First-principles data

## Mg3HfNi4 (P4/mmm)
DFT-r2SCAN results
E_f: -0.19 eV per atom